bismuth monotelluride (BiTe) (space group #164), substitutional Y on the Bi site (Y_Bi) (site 3 of 3), 1-in-18 replacement | CAM-B3LYP (remark: doubtful) | calculated largest gap near EF 2.070 eV | calculated HOMO-LUMO energy gap ΔEHL 2.070 eV
Sr3CaO4 (space group #221), neutral Ca on the Sr site (Ca_Sr), 32 atoms per supercell | DD-r²SCANH | calculated largest gap near EF 6.239 eV | calculated HOMO-LUMO energy gap ΔEHL 6.239 eV